| formula | space group | case | theory | remark | isotropic component of the ⁹¹Zr hyperfine tensor [MHz] |
|---|---|---|---|---|---|
| monoclinic ZrO2 | P21/c | Cl on O's site next to Hf on Zr's site, charge 0, spin 1/2, on the O site with 3 Zr at a mean 2.09 Å, about C1 symmetry, nucleus: Zr with 7 O at 2.03 to 2.32 Å, 4.02 Å from the atom with the most spin | DD-PBE0 on HSE06 geometries | hardly checked against measurements for such a metal; much of the isotropic part may be the PAW potential's error; the isotropic part is numerically unsure by about 3 MHz; the orbital term is left out, and may be large; the isotropic part lacks core polarization | 5.49 |
| ordered Hf0.5Zr0.5O2 | Pc | oxygen vacancy adjacent to an yttrium-for-hafnium substitution, polar orthorhombic phase, Hf and Zr in alternate (001) planes, charge 0, spin 1/2, on the O site with 2 Hf and 1 Zr at a mean 2.11 Å, about C1 symmetry, nucleus: Zr with 6 O at 2.03 to 2.22 Å, with the most spin | PBEsol on HSE06 geometries | the isotropic part is numerically unsure by about 3 MHz; the isotropic part lacks core polarization | -86.0 |